GaN in P63mc, Sn_N at the (0001) extrinsic stacking fault, in the q = -1 charge state / PBEsol on r2SCAN geometries (remark: not checked against measurements) / dopant segregation energy at the site closest to the fault plane, taken from the side of the polar fault with the lower dopant energy, negative values meaning segregation is favored -0.007 eV
one Ne atom on free-standing pristine hexagonal bilayer SiO2 / transition-state theory on RPBE-D3(0) on r2SCAN+rVV10 geometries (remark: not checked against measurements; rough, by a factor of ten or more; no tunnelling) / log₁₀ of the per-pore translocation rate in s⁻¹ from gas at 25 °C and 1 bar 0.7 / log₁₀ of the per-pore translocation rate in s⁻¹ from gas at 400 °C and 1 bar 4.0
gas-phase dissociative ionization e⁻ + GeH3(iBu) → GeH2(iBu)⁺ + H + 2 e⁻ / r2SCAN-D4//ωB97X-D3(BJ) (remark: not checked against measurements) / thermochemical threshold Eth(0 K) 10.42 eV
one Cd interstitial in carbon-doped oxide (SiCOH) with one in four bridges being CH2, q = 0, cell-to-cell mean / PBEsol on r2SCAN geometries (remark: not checked against measurements; the glass is a bond-switching model; a saddle is unconfirmed) / energy barrier to migrate 10 Å from the most stable site 0.91 eV
pristine TiN(100), reaction Ru(EtCp)2 → C14H17Ru* + H* (by C-H scission, on the surface's metal atoms; Ru(EtCp)2 = bis(ethylcyclopentadienyl)ruthenium) at a full inhibitor layer of 1,2,4-triazole (bound by triazole → C2H2N3* + ½ H2; 5.6 per nm²), 1.78 nm² supercell, gas pressure 10 Pa / transition-state theory on rev-vdW-DF2//r2SCAN+rVV10 (remark: not checked against measurements; from a constrained structure, not a true saddle; with estimated vibrations) / Ea(from adsorbed state, 250 °C) in the Arrhenius rate law 3.62 eV / lg(k/s⁻¹) for the reaction starting from the adsorbed state, 250 °C -21.4 / log10 of the reactive sticking probability at 250 °C -31.7
bare C54-TiSi2(001), S atom (in SH; bonded to H, and to Si and Ti of the surface) of reacted H2S (split into SH (on Si and Ti) and H (on Si and Ti)), coverage 0.64 per nm² / PBEsol ΔSCF on r2SCAN+rVV10 geometries (remark: its lab check passed, but had no case like this; the thin slab distorts; the surface is metastable, as it has a lower form; other products may be lower) / S 2p3/2 core-level binding energy relative to EF (calibrated against one experimental peak) 162.55 eV
pre-reaction complex of the gas-phase oxidative addition Ru(CO)4 + CH3CH2I → Ru(C2H5)I(CO)4, total electron spin 0 / PW6B95-D3(BJ)//ωB97X-D3(BJ) (remark: not checked against measurements) / H_rel (298 K, separated reactants as zero) -67.1 kJ mol⁻¹
quartz (SiO2) in P3221, Ge–F complex (Ge_Si–F_O), charge 0, C1 symmetry, atom: the defect's F, with 1 Si as neighbours / r2SCAN meta-GGA / maximum eigenvalue of the atom's 3×3 on-site Hessian block (all other atoms frozen) 37.5 eV/Å² / on-site IFC (intermediate axis, other atoms fixed) 4.00 eV/Å² / self-force constant along the softest principal axis with the rest of the lattice frozen 3.44 eV/Å²